According to r2SCAN, CuNi5S8 (F-43m) has a states at the Fermi level per eV per atom of its element (Cu 3d) of 0.30, a states at the Fermi level per eV per atom of its element (Ni 3d) of 0.51 and a states at the Fermi level per eV per atom of its element (S 3p) of 0.44.
According to r2SCAN, As3 Cu2 P1 Si2 (C2) has a states at the Fermi level per eV per atom of its element (Cu 3d) of 0.40, a states at the Fermi level per eV per atom of its element (Si 3p) of 0.13, a states at the Fermi level per eV per atom of its element (As 4s) of 0.030, a states at the Fermi level per eV per atom of its element (As 4p) of 0.70 and a states at the Fermi level per eV per atom of its element (P 3p) of 0.55.
At the r2SCAN level, Ru1 Sn2 Y5 (Pnma) shows a states at the Fermi level per eV per atom of its element (Y 4d) of 0.81, a states at the Fermi level per eV per atom of its element (Ru 4d) of 0.26, a states at the Fermi level per eV per atom of its element (Sn 5s) of 0.012 and a states at the Fermi level per eV per atom of its element (Sn 5p) of 0.23.
At the r2SCAN level, Au4 In1 (Imma) shows a states at the Fermi level per eV per atom of its element (Au 5d) of 0.078, a states at the Fermi level per eV per atom of its element (In 5s) of 0.13 and a states at the Fermi level per eV per atom of its element (In 5p) of 0.39.